Computed values

Calculations on C on O's site next to N on O's site in monoclinic ZrO2 in P21/c (charge 0, spin 1/2, on the O site with 4 Zr at a mean 2.21 Å and the O site with 3 Zr at a mean 2.09 Å, about C1 symmetry, nucleus: Zr with 6 O at 2.07 to 2.31 Å and 1 C at 2.41 Å, 3.69 Å from the atom with the most spin) with PBEsol on HSE06 geometries (remark: this charge is never the stable one; the sign means little, as η is near 1) yield a quadrupole coupling eQVzz/h of ⁹¹Zr of -33.9 MHz.

With PBEsol on HSE06 geometries, we obtain for Ga_Hf-Y_Hf in ordered Hf0.5Zr0.5O2 in Pc (polar orthorhombic phase, Hf and Zr in alternate (001) planes, charge -1, spin 1/2, about C1 symmetry, nucleus: Zr with 7 O at 2.02 to 2.27 Å, 2.27 Å from the atom with the most spin) (remark: a lower, rearranged state exists) a quadrupole coupling eQVzz/h of ⁹¹Zr of -32.2 MHz and a net spin on the atom (in its Voronoi cell) of -0.007 electrons.